Simulation summary

DFT (r2SCAN) predicts that the (001) surface of rock-salt CsBr (space group Fm-3m) (7.2 Å film) has an electron affinity of 0.85 eV.

PET-OMat-S (machine-learned potential) gives ordered CdS$_{0.5}$Se$_{0.5}$ (space group R3m) a volume of 28.0 Å³ per atom.

PW91 predicts that a (110) film of LiZnP (about 14 Å thick) has an electron affinity of 3.01 eV.

DFT (r2SCAN) predicts that a (100)-oriented surface of Ta$_{5}$NbC$_{6}$ (space group C2/m) (4.7 Å thick layer) has a work function of 4.11 eV.